Calculated properties

[r2SCAN+rVV10] Pm-3m TmIn3(111)/R-3m PtCoO2(01-12): separation work = 2.29 J/m^2, closest atomic contact across the interface = 2.17 Å, Φ(TmIn3) − Φ(PtCoO2) = -0.856 eV
[r2SCAN+rVV10] P63/mmc AuSn(10-11)/C2/m HgCdO2(100): closest atomic contact across the interface = 2.00 Å, interface dipole potential step ΔV = -0.308 eV
[r2SCAN+rVV10 with HSE06 band edges] R-3c Cr2O3(0001) on P3121 AlPO4(0001): barrier height for holes going from Cr2O3 to AlPO4 = 2.13 eV, barrier height for electrons going from AlPO4 to Cr2O3 = -1.17 eV
[r2SCAN+rVV10] Pm-3m TaIr3(110)/Ia-3 Dy2O3(110) (remark: this method failed a lab check: work of separation): separation work = 2.74 J/m^2
[r2SCAN+rVV10] I41/amd Sn(100)/Pm-3m TbMg(100): separation work = 2.38 J/m^2, closest atomic contact across the interface = 2.96 Å, Φ(Sn) − Φ(TbMg) = 1.17 eV
[HSE06 with r2SCAN's spin-orbit shift] TiNBr on SiH (remark: unreliable, as it has next to no gap): computed energy gap of SiH = 2.91 eV, computed energy gap of TiNBr = 1.60 eV
[r2SCAN+rVV10] Fm-3m GeTe(111) on R3m Sb2TeSe2(0001): separation work = 0.461 J/m^2, closest atomic contact across the interface = 3.21 Å
[r2SCAN] MAX-phase V2GaC: compression modulus = 189 GPa
[r2SCAN+rVV10] R-3m Sb(0001) on Fd-3m Si(100), fit 4: closest atomic contact across the interface = 2.62 Å, interface dipole potential step ΔV = -0.123 eV
[r2SCAN+rVV10] F-43m InP(110)/R-3c TeO3(11-20): separation work = 2.82 J/m^2, closest atomic contact across the interface = 1.56 Å, interface dipole potential step ΔV = -1.98 eV
[HSE06 + SOC] In0.125Al0.8125Ga0.0625N/GaN, pseudomorphic on In0.125Ga0.875N(0001) (remark: this method failed a lab check: barrier for holes): barrier height for holes going from In0.125Al0.8125Ga0.0625N to GaN = -0.385 eV
[r2SCAN+rVV10] HfTaSe4 (space group P3m1): magnetic moment = 0.00 μB per atom
[r2SCAN] AlNb/a-ZrO2 (remark: a learned potential made the glass; this method failed a lab check: effective work function on HfO₂): effective workfunction Φ_eff = 3.73 eV
[r2SCAN+rVV10] Ni(001) in contact with V2O5(001): interface distance d_int = 1.37 Å
[r2SCAN+rVV10] I4/m Nb5Se4(110)/Fm-3m ZrO2(111), fit 3 (remark: this method failed a lab check: work of separation): separation work = 0.751 J/m^2
[HSE06 + SOC] GaAs/AlAs1−xPx (x = 0.75), pseudomorphic on GaAs(001): barrier height for electrons going from GaAs to AlAs0.25P0.75 = -0.247 eV, barrier height for holes going from GaAs to AlAs0.25P0.75 = 0.813 eV, computed energy gap of GaAs = 1.30 eV, computed energy gap of AlAs0.25P0.75 = 1.87 eV
[r2SCAN+rVV10 with HSE06 band edges] Fd-3m Si(111) on Cmcm Ta3N5(001): barrier height for holes going from Si to Ta3N5 = 1.14 eV, barrier height for electrons going from Ta3N5 to Si = 0.0161 eV
[r2SCAN+rVV10] F-43m SiC(110)/Ama2 Sr2SnS4(100): separation work = 0.815 J/m^2, closest atomic contact across the interface = 2.19 Å, interface dipole potential step ΔV = 2.07 eV
[r2SCAN+rVV10] MgBr2/PtO2 heterobilayer: binding energy per unit area = 12.9 meV/Å^2, vertical distance between the layers = 3.07 Å, potential step due to the interface dipole = -0.0990 eV
[r2SCAN] Ir2Si (space group Pnma): V/N = 13.4 Å3/atom
[r2SCAN+rVV10 with HSE06 band edges] film of P21/c La2SiO5(100) on I41/a AgTcO4(112): barrier height for holes going from La2SiO5 to AgTcO4 = -0.418 eV, barrier height for electrons going from AgTcO4 to La2SiO5 = 3.31 eV
[r2SCAN+rVV10] Fm-3m TiN(100) on Pm-3m CsCl(100), fit 2: closest atomic contact across the interface = 2.65 Å, interface dipole potential step ΔV = -0.176 eV
[r2SCAN+rVV10] P63/mmc WS2(0001)/P63mc BeO(0001)A: separation work = 0.394 J/m^2, closest atomic contact across the interface = 2.99 Å, interface dipole potential step ΔV = -0.0556 eV
[r2SCAN+rVV10] Fm-3m Pd(111)/Fm-3m Pt(111), fit 2: separation work = 3.71 J/m^2, closest atomic contact across the interface = 2.54 Å, Φ(Pd) − Φ(Pt) = -0.555 eV